First-principles data

Within PET-OMAD-S (machine-learned potential), elemental selenium (C2/m) (remark: doubtful: it includes the strain energy of another functional's geometry) is found to have an energy relative to the P3121 structure of 90.69 meV/atom.